Crystal & Symmetry & Method & Result \\
\hline
triclinic HgLiNa₂F₆ & P1 & DFT (r2SCAN) & effective density of valence states at 300 K 1.4e+20 per cm³; distance to the next valence band of its spin 0.76 eV; distance to the valence top of the other spin 0.20 eV \\
In2VBr4 & Pbam & r²SCAN+U+rVV10 & magnetisation 0.17 T \\
Cu$_4$FeGe$_2$S$_7$ & C2, monoclinic & DFT (r2SCAN) & elastic constant (C44) 51.6 GPa; elastic constant (C55) 31.4 GPa; elastic constant (C66) 50.7 GPa; elastic constant (C15) -13.3 GPa; elastic constant (C25) -2.4 GPa; elastic constant (C35) 11.4 GPa \\
C$_{12}$H$_{20}$MnN$_6$O$_8$S$_2$ & C2/m, monoclinic & r²SCAN+rVV10 & magnetisation 0.11 T \\
Ba$_3$Sr$_3$As$_4$P$_2$ & P$\bar{6}$2m, hexagonal & r²SCAN+rVV10 shifted to the HSE06 gap & calculated onset above band gap 0.97 eV; onset of direct absorption at 10 per μm 2.13 eV; direct absorption at 589 nm 8.6 per μm; efficiency of an ideal solar cell 0.5 μm thick by direct absorption 10.1 % \\
ZrIr$_6$Ga$_5$ & Cmmm, orthorhombic & DFT (r2SCAN) & states at the Fermi level per eV per atom of its element (Zr 4d) 0.19; states at the Fermi level per eV per atom of its element (Ir 5d) 0.27; states at the Fermi level per eV per atom of its element (Ga 4s) 0.029; states at the Fermi level per eV per atom of its element (Ga 4p) 0.10 \\
CaScPd$_2$As$_2$ & P6$_3$/mmc, hexagonal & DFT (r2SCAN) & interband ε2 (3 eV) 11; interband ε2 (5 eV) 7.3 \\
Zn4Ga4Al3 & P-1 & DFT (r2SCAN) & mean Bader charge (Zn) -0.26 e; mean Bader charge (Ga) -0.22 e; mean Bader charge (Al) 0.63 e \\